Compound; Case; Functional; Remark; Deformation energy of the substrate [eV]; Adsorbate contribution to the deformation energy [eV]; Adsorbate-surface interaction energy E_int at the adsorbed geometry [eV]; non-local dispersion part of the adsorption energy [eV]; Change in zero-point vibrational energy on adsorption [eV]; Highest harmonic vibrational frequency of the adsorbate [1/cm]
fluorinated m-HfO2(-111) (18.3 F/nm²) with adsorbed MoCl5; coverage 0.76 per nm², intact; r2SCAN+rVV10; "the surface is metastable, as it has a lower form; a bond of the surface opens"; 1.37; 0.81; -3.11; -0.60; 0.04; 427